DFT results

With r²SCAN+rVV10, we obtain for the band of the scissor of CH2 bonded to two C (2 modes per cell) at the reacting site after the step Ru(EtCp)2 → C14H17Ru* + H* (Ru(EtCp)2 dissociates at a C-H bond of an ethyl's CH3) on bare iridium (111) substrate (simulation cell of 1.0 nm²) (remark: not checked against measurements; the product may have lower forms) a surface-normal component of the infrared intensity per cell of 1.7 km/mol.

With LC-ωPBE-D3(BJ)/SMD//B3LYP-D4, we obtain for hydrolytic cleavage of the germanium–silicon bond of the SiGe model compound Ge(SiH3)(OH)2-SiH3 by H2O in an aqueous medium (1 additional explicit water molecule(s), neat water, direct mechanism without adduct) (remark: this method missed its lab check; ωB97M-V's barriers for Ge and SiGe are far above those from measured etch rates) a free energy of activation ΔG_act (25 °C, max. rise from reactants or any prior minimum) of 178.0 kJ/mol and a log10 of the pseudo-first-order Eyring rate constant per bond in s⁻¹ at 25 °C in pure water of -18.4.

With harmonic transition-state theory on optB88-vdW//rev-vdW-DF2, we obtain for the dissociation of adsorbed CHCHCHCHC to adsorbed CHCHCHC and CH on Si-terminated HfSi(210) (lattice constants b < c < a) (remark: the same calculation in rev-vdW-DF2 missed its lab check on barriers; the barrier may be too low, as DFT didn't follow the whole path) a log₁₀ of the forward rate constant k_f (s⁻¹) at 200 °C of 1.8, a log₁₀ of the forward rate constant k_f (s⁻¹) at 300 °C of 3.8, a log₁₀ of the forward rate constant k_f (s⁻¹) at 400 °C of 5.2 and a log10 of the reverse rate coefficient in s⁻¹ per surface site at 300 °C, for unit coverages of the reacting species of 3.8.

With DFT-r2SCAN, we obtain for the bromine interstitial (Br_i) in purple plague (Fm-3m, #225) (Br2 partial pressure of 1 bar, provided no compound precipitates) (remark: not checked against measurements; the lowest interstitial has a host atom off its site, which may take a high barrier to reach; in the undisturbed crystal it would dissolve less, bind to vacancies much more strongly and perhaps move faster) a log₁₀ c_eq (dissolved Br atoms per host atom, T = 100 °C) of -44.2, a log₁₀ c_eq (dissolved Br atoms per host atom, T = 400 °C) of -26.2 and a log₁₀ c_eq (dissolved Br atoms per host atom, T = 800 °C) of -17.8.